Simulation summary

Formula	System	Functional	Interatomic O-Li distance in the activated complex (bond made by the reaction) [Å]	Interatomic Al-F distance in the activated complex (bond made by the reaction) [Å]	r(Al-O) at the TS, bond broken [Å]	Length of the shortest of 5 scissile F-Li bonds in the transition-state geometry [Å]	F–Li separation at the saddle point (longest of 5 bonds broken in the reaction) [Å]	Lower bound for the TS imaginary mode (magnitude) [cm-1]
(100) LiF surface	ligand transfer F* + Al(CH3)2(OCH3) → OCH3* + AlF(CH3)2, which hands OCH3 to a top Li atom (originally bonded to 5 F), periodic surface cell, 1.18 nm² in area	r2SCAN+rVV10	2.10	1.94	2.01	1.95	3.52	59